With r²SCAN, we obtain for a Tc3Ti/amorphous Al2O3 stack (remark: a learned potential made the glass; this method failed a lab check: effective work function on HfO₂) an effective work function (EWF) of 4.16 eV. With r²SCAN, we obtain for YZn on amorphous SiO2 (remark: a learned potential made the glass) an effective work function (EWF) of 3.41 eV, a vacuum WF of the gate electrode with the dielectric removed of 2.94 eV and an unrelaxed Wad of 2.94 J m⁻². With r²SCAN, we obtain for a MoNi/amorphous SiO2 stack (remark: a learned potential made the glass) an effective work function (EWF) of 4.23 eV, a vacuum WF of the gate electrode with the dielectric removed of 4.38 eV and an unrelaxed Wad of 1.05 J m⁻². With r²SCAN, we obtain for a BaMo/amorphous ZrO2 stack (remark: a learned potential made the glass; this method failed a lab check: effective work function on HfO₂) an effective work function (EWF) of 3.56 eV. With r²SCAN, we obtain for a Ba3Al/amorphous SiO2 stack (remark: a learned potential made the glass) an effective work function (EWF) of 2.79 eV and a vacuum WF of the gate electrode with the dielectric removed of 2.33 eV. With r²SCAN, we obtain for a Pt3Tc/amorphous Al2O3 stack (remark: a learned potential made the glass; this method failed a lab check: effective work function on HfO₂) an effective work function (EWF) of 5.10 eV. With r²SCAN, we obtain for a SbTi/amorphous ZrO2 stack (remark: a learned potential made the glass; this method failed a lab check: effective work function on HfO₂) an effective work function (EWF) of 3.89 eV. With r²SCAN, we obtain for an Al3Ru/amorphous SiO2 stack (remark: a learned potential made the glass) an effective work function (EWF) of 3.88 eV, a vacuum WF of the gate electrode with the dielectric removed of 4.12 eV and an unrelaxed Wad of 0.717 J m⁻². With r²SCAN, we obtain for a Bi3Hf/amorphous ZrO2 stack (remark: a learned potential made the glass; this method failed a lab check: effective work function on HfO₂) an effective work function (EWF) of 3.79 eV. Calculations on an AlBe/amorphous HfO2 stack with r²SCAN (remark: a learned potential made the glass; this method failed a lab check: effective work function on HfO₂) yield an effective work function (EWF) of 3.53 eV. Calculations on a Hf3Mo/amorphous SiO2 stack with r²SCAN (remark: a learned potential made the glass) yield an effective work function (EWF) of 3.61 eV, a vacuum WF of the gate electrode with the dielectric removed of 3.40 eV and an unrelaxed Wad of 3.29 J m⁻². With r²SCAN, we obtain for a Sc/amorphous SiO2 stack (remark: a learned potential made the glass) an effective work function (EWF) of 3.30 eV, a vacuum WF of the gate electrode with the dielectric removed of 3.11 eV and an unrelaxed Wad of 3.84 J m⁻². Calculations on Pb3In on amorphous SiO2 with r²SCAN (remark: a learned potential made the glass) yield an effective work function (EWF) of 3.94 eV, a vacuum WF of the gate electrode with the dielectric removed of 3.91 eV and an unrelaxed Wad of 0.061 J m⁻². With r²SCAN, we obtain for a FeNi/amorphous SiO2 stack (remark: a learned potential made the glass) an effective work function (EWF) of 4.36 eV, a vacuum WF of the gate electrode with the dielectric removed of 4.37 eV and an unrelaxed Wad of 1.11 J m⁻². With r²SCAN, we obtain for an AuNb/amorphous SiO2 stack (remark: a learned potential made the glass) an effective work function (EWF) of 4.34 eV, a vacuum WF of the gate electrode with the dielectric removed of 4.45 eV and an unrelaxed Wad of 0.295 J m⁻². Calculations on Hf3Sr on amorphous ZrO2 with r²SCAN (remark: a learned potential made the glass; this method failed a lab check: effective work function on HfO₂) yield an effective work function (EWF) of 3.58 eV.